Computed values

rSCAN gives w-boron nitride in P6_3mc (uniaxial strain ∥ [11-20]: -4.5%, transverse dimensions constant) a calculated band-gap energy of 5.3 eV. Experimentally, unstrained BN (h-BN, P63/mmc) has a band gap of 6.1 eV. r2SCAN gives B4P2AsSb in P-4m2 (-1.5% uniaxial strain along [001]) a calculated minimum direct band gap of 0.870 eV. r2SCAN predicts that ordered AlSb0.625As0.375 in R3 has a ρ of 4.402 g/cm^3, an average distance from each atom to its closest neighbor of 2.539 Å, a lattice constant a of 10.39 Å, a c of 12.71 Å, an average nearest-neighbor distance around As (CN = 4) of 2.546 Å and an average nearest-neighbor distance around Sb (CN = 4) of 2.676 Å. PBEsol gives Ti4WC4 in I4/m a C33 of 444.4 GPa, a C44 of 124.2 GPa, a Poisson's ratio (Hill) of 0.233, a polycrystalline longitudinal elastic wave velocity vl of 7.953 km/s, a polycrystalline shear wave velocity of 4.695 km/s and a θD from elastic constants of 698.4 K. r2SCAN+D3(BJ) predicts that ScGaZnO4 in R3m (lattice fixed to that of InGaZnO4) has an ε∞ (isotropic average) of 4.081, a static refractive index n(0) averaged over directions of 2.020 and a Δn (ne − no) of -0.026. HSE06 predicts that pyrochlore indium germanate has a formation enthalpy of -1.7 eV per atom. MACE-MPA-0 (machine-learned potential) gives Si2SeS2 in Cc a compression modulus of 12 GPa. rMS-RPBEl gives SrGaTlS4 in P4/nbm a me* of 0.39 m0. mTASK predicts that Pb5Hg2S6Se in Imm2 has a reciprocal of the direction-averaged inverse hole effective mass of 1.001 m0. HSE06 predicts that W5Ag in Cmmm ((001) biaxial strain, ε = +1%) has a cell volume per atom of 16 Å³ per atom. r2SCAN predicts that InGaAl2Sb4 in Amm2 has a reciprocal of the direction-averaged inverse hole effective mass of 0.129 m0, a VRH shear modulus G of 29.56 GPa, a Young's modulus (Voigt–Reuss–Hill average) of 74.47 GPa, a Poisson's ratio (Hill) of 0.260 and an empirical-model Hv of 4.463 GPa. PET-OMat-S (machine-learned potential) gives BaMgSe2 in Cmcm a cell volume per atom of 30 Å³ per atom.